Simulation summary

a free-standing (111) film of 5 cation layers cut from polar orthorhombic (Pca21) Hf0.5Zr0.5O2, polar axis c, Hf and Zr in alternate planes, with 2 H2O taken up on each face per 45 Å² cell by LDA on r2SCAN+rVV10 geometries (remark: the same calculation in r2SCAN+rVV10 missed its lab check; includes the effect of the field from its faces' net charge) => ΔE per adsorbed H2O with respect to the clean film (negative when adsorption is favored) -1.823 eV
unsupported (001) nanosheet comprising 12 cationic layers of orthorhombic Pca21-ZrO2, polar c axis, OH⁻ groups added to the positive face and H⁺ ions to the negative face, 1 of each per 27 Å² surface cell by LDA on r2SCAN+rVV10 geometries (remark: not checked against measurements; rough, as the bare film leaves this phase) => reaction energy relative to the bare film per pair of charges added to the surfaces, with uptake of H2O (negative if favorable) -1.264 eV
unsupported (001) nanosheet comprising 6 cationic layers of orthorhombic Pca21-HfO2, c-axis polarization, per 26 Å² cell: 1 extra F⁻ on the positive side, 1 extra H⁺ on the negative side by LDA on r2SCAN+rVV10 geometries (remark: not checked against measurements; rough, as the bare film leaves this phase) => reaction energy relative to the bare film per pair of charges added to the surfaces, with uptake of HF (negative if favorable) -1.580 eV